DFT-HSE06 gives an Ag_Cd center in zinc-blende cadmium selenide (remark: further charges may be stable) a transition level above valence band (0/-1) of 0.49 eV and a transition level below conduction band (0/-1) of 1.03 eV.

DFT-HSE06 gives the (01-12) selenate jarosite KFe3Se2O14H6 surface (top layer O, then 3 O, from the bulk band edges) an electron affinity of 5.25 eV.

DFT-r2SCAN predicts that Na3AlS3 (sodium aluminum sulfide) [#14] has a volume of 22.2 Å³/atom.

r2SCAN with HSE06 band edges gives a Co_Sn center in strontium stannate (SrSnO3) [#74] (remark: further charges may be stable; The perfect crystal gains by a distortion that a defect or a carrier set off in another calculation, so it is probably unstable at 0 K, and these numbers are for the undistorted form) a transition level above valence band (-1/-2) of 2.98 eV and a transition level below conduction band (-1/-2) of 0.49 eV.

r2SCAN with HSE06 band edges predicts that a H_i center in PZT 50/50 (Pb2ZrTiO6) [#99] has an emission width at 300 K (hole capture at charge 0) of 0.63 eV.

DFT-r2SCAN predicts that a dilute S solute in Ti2GeSi3 [Pmmn] (remark: it replaces Ge; with a chemical potential of 0.0 eV for the replaced atom) has a heat of solution from its element of 0.45 eV.

r2SCAN+rVV10 with HSE06 band edges predicts that a V_Sn center in SnZnCuAgTe4 [#82] (in the growth that favours it most) has a formation energy with Fermi level at valence band top (charge +2) of 2.02 eV and a formation energy with Fermi level at valence band top (charge +1) of 2.10 eV.

DFT-HSE06 predicts that a V_Sb center in RhSbAs [#14] has a transition level above valence band (0/-1) of 0.39 eV and a transition level below conduction band (0/-1) of 0.20 eV.

DFT-r2SCAN predicts that migration of the S interstitial in silicon dioxide (SiO2) (α-quartz, q=-2) (remark: this method missed its lab check) has a migration barrier (along [0 0 1]) of 0.46 eV.

PBE0 gives a Lu_Hf center in ferroelectric orthorhombic hafnium dioxide (remark: the host may rearrange around Lu_Hf(+1)) a transition level above valence band (+1/0) of 0.82 eV.

DFT-r2SCAN gives a V_Ge^0 center in Cu2Ge (copper germanide) [#189] (site 2d at 1/3 2/3 0.5, Ge-rich) a formation energy of -0.70 eV.

r2SCAN+rVV10 with HSE06 band edges gives a Si_Ga center in GaAlTe3 (gallium aluminum telluride) [#9] (in the growth that favours it most) (remark: further charges may be stable) a formation energy with Fermi level at valence band top (charge +1) of 0.14 eV, a formation energy with Fermi level at valence band top (charge 0) of 1.26 eV and a formation energy with Fermi level at valence band top (charge -1) of 2.25 eV.

DFT-r2SCAN gives the (011) surface of Sr3Al2Si2 [Immm] (ending in half a plane of Sr over Sr and Si) a surface energy of 0.90 J/m2.

r2SCAN with HSE06 band edges gives a La_Cu center in CuLa3GeS7 [#173] a unpaired electrons (charge +2) of 0.00 and a unpaired electrons (charge +1) of 1.

r2SCAN+rVV10 gives the (11-20) surface of Cd4ZnSe5 [R3m] (ending in Cd4ZnSe5 over Cd4ZnSe5, from the bulk band edges) an ionization potential of 5.92 eV.

r2SCAN with HSE06 band edges predicts that Be vacancy in chalcopyrite BeSnAs2 [I-42d] has a unpaired electrons (charge +2) of 0.00, a unpaired electrons (charge +1) of 1, a unpaired electrons (charge 0) of 0.00, a unpaired electrons (charge -1) of 1 and a unpaired electrons (charge -2) of 0.00.